Computed values

With r2SCAN+U, we obtain for ZnFeP2O7 (P-1) a mean Bader charge on zinc atoms of 1.47 e, a mean Bader charge on iron atoms of 1.54 e, a mean Bader charge on phosphorus atoms of 3.90 e and a mean Bader charge on oxygen atoms of -1.54 e.

Calculations on Sc4Ga2O (I4/mmm) with r²SCAN yield a bulk modulus B0 of 94 GPa.